Computed values

formula  symmetry  system  theory  remark  result
CaO2  Immm  conduction-band electrons  r²SCAN+SOC  -  Seebeck coefficient (1e+18 cm⁻³ doping, 300 K) -570 uV/K; Seebeck coefficient (1e+19 cm⁻³ doping, 300 K) -372 uV/K; Seebeck coefficient (1e+20 cm⁻³ doping, 300 K) -187 uV/K; Seebeck coefficient (1e+21 cm⁻³ doping, 300 K) -65 uV/K
Cu2MgSnTe4  I-4  -  HSE06+SOC  -  undoped thermopower S at room temperature with relaxation time inversely proportional to the DOS -456 uV/K; undoped thermopower S at 600 K with relaxation time inversely proportional to the DOS -269 uV/K; undoped thermopower S at 900 K with relaxation time inversely proportional to the DOS -169 uV/K
Ga7Te10  R32  -  r²SCAN+rVV10  without LO-TO splitting  highest optical phonon frequency at Γ 255 1/cm
Ca2MnRhO6  P2_1/m  -  r²SCAN+U  -  ΔE_f -2.25 eV atom⁻¹
CuZn2InSe4  I-42m  -  DFT-r2SCAN  -  Cu phonon band center 117 1/cm; Zn phonon band center 142 1/cm; In phonon band center 126 1/cm; Se phonon band center 158 1/cm
ThRhSi3  I4mm  -  PBEsol+SOC  -  ρ(300 K) 28.0 uOhm cm
dehydrated dioptase (CuSiO3)  -  absolute temperature 600 K  DFT-r2SCAN  -  a-axis phonon thermal conductivity κ_ph 3.5 W/(m·K); κ_L along b 3.5 W/(m·K); lattice thermal conductivity κ_l in the c direction 3.7 W/(m·K)
KMo3Se3  P63/m  holes  HSE06+SOC  -  Seebeck coefficient (1e+18 cm⁻³ doping, 600 K) -3 uV/K; Seebeck coefficient (1e+19 cm⁻³ doping, 600 K) -1 uV/K; Seebeck coefficient (1e+20 cm⁻³ doping, 600 K) 3 uV/K
Cu2CdGeSeS3  Cm  -  DFT-r2SCAN  -  mean force-constant self-term for Cu 60 N/m; mean force-constant self-term for Cd 89 N/m; mean force-constant self-term for Ge 218 N/m; mean force-constant self-term for Se 139 N/m; mean force-constant self-term for S 147 N/m
ZrGeTe3Se  Cmc2_1  positive charge carriers (holes)  HSE06+SOC  -  peak thermoelectric power factor per relaxation time at room temperature 2.7 ×10¹⁰ W/(m K² s); peak thermoelectric power factor per relaxation time at 600 K 8.5 ×10¹⁰ W/(m K² s); peak thermoelectric power factor per relaxation time at 900 K 16 ×10¹⁰ W/(m K² s)
tetragonal Na3SbS4  -  -  DFT-r2SCAN  signs depend on the cell's orientation  ionic contribution to the electro-optic coefficient r63 1.50 pm/V; ionic contribution to the electro-optic coefficient r41 0.00 pm/V
NiSnOS  P-1  -  r²SCAN and HSE06  -  ε_∞ 8.91; ε_ionic 16.8; optical refractive index 2.99; linear birefringence 0.330; reflectivity below the band gap 0.248; clamped-ion polarisability 11.6 Å³ per formula unit
BaMg2Si2  I4/mmm  conduction-band electrons  r²SCAN+SOC  The undoped crystal's own electrons and holes change the coefficient by 10 μV/K or more up to 10²¹ per cm³ at 300 K, up to 10²¹ at 600 K and up to 10²¹ at 900 K, and the second set's often at heavier doping and lower temperature too. Those values, of which some even have their sign reversed, hang on the overlap, and on giving electrons and holes the same relaxation time. r2SCAN can close a real gap. HSE06 gives these bands no gap  Seebeck coefficient (1e+18 cm⁻³ doping, 900 K) -11 uV/K; Seebeck coefficient (1e+19 cm⁻³ doping, 900 K) -11 uV/K; Seebeck coefficient (1e+20 cm⁻³ doping, 900 K) -16 uV/K; Seebeck coefficient (1e+21 cm⁻³ doping, 900 K) -58 uV/K
aragonite-type NdBO3  -  absolute temperature 300 K  DFT-r2SCAN  -  median mean free path of heat carriers 19 nm; median speed of heat-carrying phonons 3.0 km s⁻¹; median relaxation time τ of the heat carriers 5.4 ps
FeBr3  R-3  -  r²SCAN+U+rVV10  -  phonon free energy at 50 K 23 meV per atom; phonon free energy at 100 K 17 meV per atom; phonon free energy at 200 K -9 meV per atom; phonon free energy at 298 K -46 meV per atom; phonon free energy at 600 K -202 meV per atom; phonon free energy at 1000 K -470 meV per atom
SrAgIrF6  P-31c  -  DFT-r2SCAN  has imaginary modes; without LO-TO splitting  highest optical phonon frequency at Γ 535 1/cm
Sr2BiAlS5  Cmc2_1  conduction-band electrons  r²SCAN+SOC  -  Seebeck coefficient (1e+18 cm⁻³ doping, 300 K) -560 uV/K; Seebeck coefficient (1e+19 cm⁻³ doping, 300 K) -362 uV/K; Seebeck coefficient (1e+20 cm⁻³ doping, 300 K) -176 uV/K; Seebeck coefficient (1e+21 cm⁻³ doping, 300 K) -36 uV/K
Cu2SiS3  Imm2  positive charge carriers (holes)  r²SCAN+SOC  The undoped crystal's own electrons and holes change the coefficient by 10 μV/K or more up to 10¹⁹ per cm³ at 600 K and up to 10²⁰ at 900 K, and the second set's often at heavier doping and lower temperature too. Those values, of which some even have their sign reversed, hang on the gap, and on giving electrons and holes the same relaxation time. r2SCAN usually makes a gap too narrow. HSE06 gives these bands a gap of 1.14 eV  Seebeck coefficient (1e+18 cm⁻³ doping, 600 K) -94 uV/K; Seebeck coefficient (1e+19 cm⁻³ doping, 600 K) 322 uV/K; Seebeck coefficient (1e+20 cm⁻³ doping, 600 K) 255 uV/K; Seebeck coefficient (1e+21 cm⁻³ doping, 600 K) 75 uV/K
SrRh2Ge2  I4/mmm  -  DFT-r2SCAN  -  Drude plasma energy 4.1 eV; RMS Fermi speed 0.68 ×10⁶ m/s; spin-summed Fermi-level DOS 0.26 per eV per atom; Eliashberg coupling constant λ 0.21; transport electron-phonon coupling constant 0.22; phonon energy at which the cumulative transport electron-phonon coupling reaches half its total 15 meV
K2SnO2  P2_12_12_1  -  DFT-r2SCAN  signs depend on the cell's orientation  piezoelectric modulus e14 0.08 C m⁻²; piezoelectric modulus e25 0.10 C m⁻²; piezoelectric modulus e36 0.06 C m⁻²
Ag2NiRhF8  P2/m  absolute temperature 300 K  r²SCAN+U  -  a-axis phonon thermal conductivity κ_ph 1.1 W/(m·K); κ_L along b 2.5 W/(m·K); lattice thermal conductivity κ_l in the c direction 1.4 W/(m·K)
AgPO3  P2_1/c  -  DFT-r2SCAN  -  O a-axis RMS displacement at 298 K 0.125 Å; r.m.s. amplitude of vibration of oxygen parallel to the b axis at 298 K 0.137 Å; O c-axis RMS displacement at 298 K 0.134 Å
Sr2CaV2O8  R-3m  -  DFT-r2SCAN  has imaginary modes; without LO-TO splitting  highest optical phonon frequency at Γ 941 1/cm
ZrP2S6  P4_2/m  -  DFT-r2SCAN  -  dE_g/dT due to thermal expansion at room temperature -0.01 meV/K; band gap shift due to zero-point lattice expansion -2 meV; lattice-expansion term of the band-gap renormalisation at room temperature -3 meV